Computed values

At the MACE-MPA-0 (machine-learned potential) level, ordered Ga0.6Al0.4As0.4Sb0.6 in Cm shows a shear modulus (VRH average) of 27.45 GPa and a modulus of elasticity (Hill average) of 70.28 GPa.